Computed values

[r2SCAN+rVV10] As1 S2 Sc4 (Cmcm), (130) face: specific surface energy = 1.08 J/m²
[r²SCAN] Au2 Ca1 Si1 (Cmcm), (021) face: specific surface energy = 0.86 J/m²
[r2SCAN+rVV10] ordered Sn0.25Ge0.75 (P-4m2), (103) face: specific surface energy = 0.99 J/m²
[r²SCAN] Tb2PdAg (Fm-3m), (110) surface: specific surface energy = 1.03 J/m²
[r²SCAN] Cs1 Ga1 H3 (C2/m), (11-1) face (remark: perhaps lowered by a distortion): specific surface energy = 0.12 J/m²
[r²SCAN] MoCr2C (Cmcm), (001) surface, no spin: specific surface energy = 3.47 J/m²
[r²SCAN] Ga1 S6 Y3 (Cmc21), (110) face: specific surface energy = 0.63 J/m²
[r²SCAN] Ag1 Ge1 Pr1 (P63mc), (0001) face: specific surface energy = 1.35 J/m²